When a C atom (in C10H31N5Ta; bonded to 3 H and N; one of 10 alike) of reacted Ta(NMe2)5 (turned into C10H31N5Ta (with H from the slab, on O)) on α-cristobalite SiO2(101) with 4.9 single silanols per nm² (coverage 0.61 per nm²) is calculated with r2SCAN ΔSCF on r2SCAN+rVV10 geometries (remark: not checked against measurements; other products may be lower), the core-level C 1s binding-energy shift (relative to C bonded to 3 H and N in gaseous Ta(NMe2)5) is -0.03 eV, the initial-state part of the C 1s shift (relative to C bonded to 3 H and N in gaseous Ta(NMe2)5) is 0.55 eV and the final-state (screening) part of the C 1s shift (relative to C bonded to 3 H and N in gaseous Ta(NMe2)5) is -0.58 eV.

When an In atom (neighbours O at 2.13, 2.14, 2.14, 2.23 and 2.29 Å; H at 1.90 Å; nearest metal Zn at 2.99 Å; 1.9 Å from the defect) at interstitial H (charge -1; as H on metal; nearest metals In at 1.9 Å, In at 1.9 Å, Ga at 3.2 Å, Ga at 3.2 Å and Zn at 3.3 Å) in low-density non-crystalline InGaZnO4 (mass density 4.75 g/cm³) is calculated with LAK on r2SCAN geometries (remark: such values missed their lab check, which had only other elements; a learned potential made the glass; usually not the lowest form at this charge; includes a lasting rearrangement of the glass; the sign means little, as η is near 1), the QCC C_Q for In-115 is 74 MHz and the quadrupole asymmetry parameter η is 0.90.

When InMe3 adsorbed on Si(111), with one CH3 on each top Si atom (coverage 0.87 per nm², intact) is calculated with HSE06-D3//r2SCAN+rVV10 (remark: not checked against measurements), the adsorption energy, negative when adsorption is favourable is -0.52 eV.

We ran HSE06 on r2SCAN geometries on an O atom (bonded to 4 In; to 3 In without the defect; 2.56 Å from the defect) at an O vacancy holding two H (charge 0; as two H on metals; the missing O was bonded to 3 In; nearest metals In at 1.9 Å, In at 2.1 Å, In at 2.1 Å, In at 3.7 Å and In at 3.7 Å) in amorphous In-Ga-O with In:Ga = 3:1 (remark: such values missed their lab check; a learned potential made the glass) and found that its ¹⁷O NMR quadrupolar coupling parameter C_Q is -2.45 MHz.

When the gas-phase ion-pair dissociation e⁻ + CFClBr → CClBr⁺ + F⁻ + e⁻ is calculated with PBE0-D3(BJ)//ωB97X-D3(BJ) (remark: not checked against measurements), the thermodynamic energy threshold E_thr at 0 K is 9.92 eV.

We ran harmonic transition-state theory on RPBE//rev-vdW-DF2 on RhCl2(ads) → RhCl(ads) + Cl(ads) on Rh(111) at a Si precoverage of 15.9 nm⁻² (1.01 nm² cell) and found that its log10 of the reverse rate constant in s⁻¹ at 300 °C, per site at unit coverages is 9.6.

We ran ωB97M-V//ωB97X-D3(BJ) on gaseous ReOF2⁺ (triplet, cation of: difluorooxorhenium) (remark: the singlet is spin-contaminated, so the true gap may differ much; a ground state's spin is unsure) and found that its singlet–triplet splitting ΔEST (singlet minus triplet, no ZPE) is 0.07 eV.

We ran transition-state theory on optB88-vdW//r2SCAN+rVV10 on trimethylaluminium adsorbed on a full inhibitor layer of acetic acid (bound by AcOH → C2H3O2* + ½ H2; 6.7 per nm²) on bare copper(111) (1.48 nm² cell, gas at 10 Pa) (remark: not checked against measurements; with estimated vibrations) and found that its lg θeq for molecular adsorption at 250 °C, with no reactions considered is -7.9.

We ran r2SCAN+rVV10 on HfO2 in the polar orthorhombic phase (space group Pca2_1, No. 29) with uncompensated V_O on 3.12% of O sites ((001) film at 0% biaxial strain, Hf32O62 cell) and found that its effective coordination number of Hf is 6.6, its mean bond distance of Hf to its bonded neighbours is 2.129 angstrom, its effective coordination number of O is 3.4 and its mean bond distance of O to its bonded neighbours is 2.128 angstrom.

When the loss of one Br atom from adsorbed TiNBr2 to the N/Ti-terminated TiN(100) surface, leaving TiNBr* and Br* is calculated with RPBE//rev-vdW-DF2 (remark: the saddle has no imaginary mode on a rigid slab), the forward barrier Ea,fwd, referenced to the adsorbed reactant is 1.29 eV.

When an O vacancy near the interface of HfO2/SiO2 on Si(110) (0.9 Å into the amorphous HfO2 from interface 2, the first interface of SiO2 with HfO2, at a site bonded to 3 Hf) is calculated with HSE06 (remark: one site in one model; this method missed its lab check), the A_iso(177Hf) of the atom with the highest spin population, q = +1 is 228.1 MHz.

We ran r2SCAN+rVV10 on an isolated ZnO(10-10) slab of 6 cation planes built from the P6_3mc wurtzite phase (2×1 cell, with 2 × (O replaced by NH) on each face per 34 Å² cell) (remark: not checked against measurements) and found that its tensile surface stress along the 6.46 Å in-plane lattice vector (compression negative) is -2.27 N/m, its surface stress component perpendicular to the 6.46 Å axis (positive in tension) is -1.67 N/m and its absolute off-diagonal component of the surface stress tensor, with one axis along the 6.46 Å cell edge is 0.01 N/m.

We ran B2GP-PLYP-D3(BJ)//ωB97X-D3(BJ) on the gas-phase EI fragmentation TaOI2 + e⁻ → [TaOI]⁺ + I + 2e⁻ (remark: not checked against measurements) and found that its thermodynamic energy threshold E_thr at 0 K is 11.48 eV.

We ran ωB97M-V//ωB97X-D3(BJ) on the gas-phase dissociation GaMe2(OiPr)⁺ → GaMe2⁺ + OiPr (remark: not checked against measurements) and found that its E_diss at 0 K is 1.40 eV.

When a single Ru adatom on one layer of pseudomorphic Rh on Ir(111) is calculated with transition-state theory on r2SCAN+rVV10 (remark: not checked against measurements; the added element's arrangement is assumed), the per-path rate constant for hopping in the lowest-barrier direction at 25 °C is 7.7e+08 s⁻¹, the per-path rate constant for hopping in the lowest-barrier direction at 100 °C is 3.7e+09 s⁻¹, the per-path rate constant for hopping in the lowest-barrier direction at 250 °C is 2.2e+10 s⁻¹ and the per-path rate constant for hopping in the lowest-barrier direction at 400 °C is 6.1e+10 s⁻¹.

We ran r²SCAN on the bound N–vacancy pair, with the vacancy on the Al site, in AlTi (space group P4/mmm) (N next to 1 Al and 4 Ti) (remark: run without spin, though r2SCAN would give the crystal moments) and found that its net Bader charge of nitrogen is -2.01 e and its nitrogen atomic volume V from Bader partitioning is 13.5 Å^3.